{"formula": "Nb4 cluster adsorbed on monolayer MoTe2", "case": "lowest form found, unreacted with the surface", "xc": "r²SCAN+rVV10", "remark": "this method missed its lab check", "energy per atom relative to the bulk metal [eV]": 2.84, "binding energy per atom against free atoms (positive if bound) [eV]": 3.92}
{"formula": "dehydrated amorphous SiO2 surface exposing strained silicon atoms and bearing 1.4 free OH groups per square nanometer", "case": "surface O atom (bonded to 2 Si, and to Hf of the adsorbate; 0.5 Å below the adsorbate-free surface's top heavy atom) beside intact adsorbed HfCp2Cl2, coverage 0.69 per nm²", "xc": "PBEsol ΔSCF on r²SCAN+rVV10 geometries", "remark": "its lab check passed, but had no case like this; one small patch, and a learned potential made the glass; the surface is metastable, as it has a lower form", "core-level O 1s binding energy (from the vacuum level of the adsorbate-free surface, calibrated to one measured line) [eV]": 537.47, "core-level O 1s binding-energy shift (relative to the substrate's own line) [eV]": -0.71}
{"formula": "monoclinic gallium sesquioxide", "case": "V_Ga-Sn_Ga pair, charge -1, spin 1/2, on the Ga site with 4 O at a mean 1.84 Å and the Ga site with 4 O at a mean 1.84 Å, about Cs symmetry, nucleus: Sn with 6 O at 2.02 to 2.06 Å, part of the defect, 3.71 Å from the atom with the most spin", "xc": "HSE", "remark": "this charge is never the stable one; the isotropic part lacks core polarization", "principal ¹¹⁹Sn hyperfine value (smallest in size) [MHz]": 2.14, "principal ¹¹⁹Sn hyperfine value (middle in size) [MHz]": 3.74, "principal ¹¹⁹Sn hyperfine value (largest in size) [MHz]": 4.03}
{"formula": "amorphous Ga-Zn mixed oxide with a molar Ga-to-Zn ratio of 1:1", "case": "O atom (bonded to 1 Ga and 3 Zn; 3.20 Å from the defect) at an O vacancy holding one H (charge -1; as H on metal; the missing O was bonded to 2 Ga and 1 Zn; nearest metals Ga at 1.9 Å, Zn at 2.1 Å, Ga at 2.6 Å, Zn at 3.0 Å and Zn at 3.1 Å)", "xc": "LAK on r²SCAN geometries", "remark": "such values missed their lab check; a learned potential made the glass; metals trap two of the electrons", "quadrupole coupling C_Q of ¹⁷O [MHz]": -2.09}
{"formula": "OH- and H-passivated Si(100)-2×1 (one of each per dimer, OH lining one side of the row and H the other)", "case": "surface O atom (bonded to H and Si, and to Al of the adsorbate; donating an H bond to O; level with the adsorbate-free surface's top heavy atom) beside intact adsorbed Al(NMe2)3, coverage 0.85 per nm²", "xc": "HSE06 ΔSCF on r²SCAN+rVV10 geometries", "remark": "its lab check passed, but had no case like this; the surface is metastable, as it has a lower form; at best metastable, as a reacted form is lower", "core-level O 1s binding energy (from the vacuum level of the adsorbate-free surface, calibrated to one measured line) [eV]": 537.50}
{"formula": "amorphous In-Ga-Zn oxide (In:Ga:Zn = 2:3:1)", "case": "O atom (bonded to 3 In and 1 Zn; 3.14 Å from the defect) at an O vacancy (charge +2; the missing O was bonded to 2 In and 2 Ga; nearest metals Ga at 2.4 Å, In at 2.5 Å, Ga at 2.6 Å, In at 2.9 Å and In at 3.6 Å)", "xc": "r²SCAN", "remark": "not checked against measurements; a learned potential made the glass; without the cell's charged background, about 0.2 eV higher per unit of positive charge; with the core hole its sign may differ", "initial-state O 1s binding-energy shift (relative to its element's mean in the defect-free film) [eV]": 0.07, "initial-state O 1s binding-energy shift (relative to the same atom without the defect) [eV]": 0.26}
{"formula": "monoclinic hafnium(IV) oxide", "sg": "P21/c", "case": "Pb_Hf, charge -1, spin 1/2, about C1 symmetry, nucleus: O with 2 Hf at 2.02 to 2.04 Å and 1 Pb at 2.29 Å, 2.29 Å from the atom with the most spin", "xc": "r²SCAN on HSE06 geometries", "remark": "this charge is never the stable one; in a test radical the isotropic part was over 25% off the all-electron value", "isotropic ¹⁷O hyperfine coupling a [MHz]": -24.3, "axial ¹⁷O hyperfine coupling b (A∥ = a + 2b) [MHz]": -10.2}
{"formula": "alpha-Al2O3", "sg": "R-3c", "case": "N on O's site next to Y on Al's site, charge +1, C1 symmetry", "xc": "r²SCAN", "bond length N-O (at the defect) [Å]": 1.567, "net spin moment [μB]": 0}
{"formula": "amorphous In-Ga-Zn-O (In:Ga:Zn = 1:4:1)", "case": "Ga atom (bonded to 5 O; 3.78 Å from the defect) at an O vacancy holding one H (charge -1; as H on metal; the missing O was bonded to 1 In, 1 Ga and 1 Zn; nearest metals Ga at 1.7 Å, In at 2.0 Å, Zn at 2.2 Å, Ga at 3.2 Å and Ga at 3.7 Å)", "xc": "HSE06 on r²SCAN geometries", "remark": "such values missed their lab check; a learned potential made the glass; metals trap two of the electrons, and in HSE06 such forms are almost never as stable as charge +1", "quadrupole coupling C_Q of ⁷¹Ga [MHz]": 11.1}
{"formula": "amorphous In-Zn mixed oxide with a molar In-to-Zn ratio of 5:1", "case": "O atom (bonded to 3 In and 1 Zn; 3.04 Å from the defect) at an O vacancy holding two H (charge +2; as one H on metal and a hydroxyl; the missing O was bonded to 2 In and 1 Zn; nearest metals Zn at 1.9 Å, In at 2.3 Å, In at 2.5 Å, Zn at 2.7 Å and In at 3.4 Å)", "xc": "HSE06 on r²SCAN geometries", "remark": "such values missed their lab check; a learned potential made the glass", "quadrupole coupling C_Q of ¹⁷O [MHz]": 3.01}
{"formula": "Nb4N3", "sg": "I4/mmm", "case": "silver diffusion by exchange with a vacancy, on Nb's site, paired with a vacancy of Nb", "xc": "r²SCAN", "Bader charge of Ag (in the lowest state) [e]": -0.17, "magnetic moment of Ag (in the lowest state) [μB]": 0, "relaxation volume (in the lowest state) [Å³]": 0.6, "shortest Ag-N distance (in the lowest state) [Å]": 2.43, "shortest Ag-Nb distance (in the lowest state) [Å]": 2.72}
{"formula": "the gas-phase dissociation FeCpMe(CO)2⁻ → FeCp(CO)2 + CH3⁻", "xc": "ωB97M-V//ωB97X-D3(BJ)", "remark": "not checked against measurements; the double hybrid and the other functionals disagree", "dissociation energy at 0 K [eV]": 1.99}
{"formula": "bare θ-TaN(0001), ending in Ta", "case": "ordered monolayer of the phosphonic acid C10H6F17O3P (R-PO(OH)2 → RPO3H* + ½ H2, R = 1H,1H,2H,2H-perfluorodecyl), 3.84 molecules per nm², 2 per cell", "xc": "r²SCAN+rVV10 on rev-vdW-DF2 geometries", "remark": "this kind of calculation missed its lab check; such changes were mostly too negative; a head's P has sunk onto the metal, so it's no plain phosphonate; a packing that reacted further is lower, so the layer may not last; a proton has passed between the heads, so the equation gives their average form", "change in work function on coating [eV]": -0.32}
{"formula": "free-standing rock-salt (Fm-3m) AlN(110) slab with 10 cation layers", "case": "2×2 cell, with 2 H2O taken up on each face per 46 Å² cell", "xc": "PBEsol on r²SCAN+rVV10 geometries", "remark": "not checked against measurements", "energy relative to the bulk wurtzite (P63mc) phase and free H2O at 0 K [meV per cation]": 264.8, "energy of the crystal that it was cut from relative to the bulk wurtzite (P63mc) phase [meV per cation]": 207.2}
{"formula": "zinc blende indium monophosphide", "case": "V_P-Sn_In pair, charge +1, spin 1/2, about Cs symmetry, nucleus: In with 4 P at 2.55 to 2.57 Å, 7.27 Å from the atom with the most spin, mean of 2 alike", "xc": "HSE", "remark": "this charge is never the stable one", "net spin on the atom (in its Voronoi cell) [electrons]": 0.012, "net s spin on the atom (in its PAW sphere) [electrons]": 0.003, "net p spin on the atom (in its PAW sphere) [electrons]": 0.007, "net d spin on the atom (in its PAW sphere) [electrons]": 0.002}
{"formula": "substitutional Rh at the Ti site 3.1 Å below the Si/Ti-terminated TiSi(210) surface", "case": "axes b < c < a", "xc": "BEEF-vdW on rescaled rev-vdW-DF2 geometries", "remark": "the same calculation in rev-vdW-DF2 missed its lab check on pure metals", "substitution energy (Rh taken from solid Rh, Ti returned to solid Ti) [eV]": 1.07, "segregation energy (from the like site 5.1 Å deep, negative if this site is favored) [eV]": -0.07}